{"formula": "tetragonal LaIrCoSi2", "sg": "I-4m2, #119", "case": "Mn(Co), site fraction 1/5", "xc": "r²SCAN", "electronic DOS in a window of about ±0.4 eV centered on the Fermi energy [states/eV per atom]": 0.486}
{"formula": "orthorhombic HfWSi", "sg": "Pnma, #62", "case": "Bi(Si), site fraction 1/8", "xc": "SOGGA", "electronic DOS in a window of about ±0.4 eV centered on the Fermi energy [states/eV per atom]": 0.463}